Simulation summary

PBEsol run on hydroxylated (101) face of α-cristobalite SiO2 with 4.9 OH nm⁻² present as single silanols, band of the antisymmetric Si-O stretch of O bonded to two Si (one mode per cell) at the reacting site before the step O-SiMe3* + Si2Cl6 → O-Si(SiCl3)Cl2* + SiMe3Cl (earlier: SiMe3(NMe2) binds at O-H and loses NMe2 as HNMe2; SiCl3 = trichlorosilyl), 1.6 nm² cell (remark: such values missed their lab check in r2SCAN+rVV10) finished: harmonic vibrational frequency = 1056 cm-1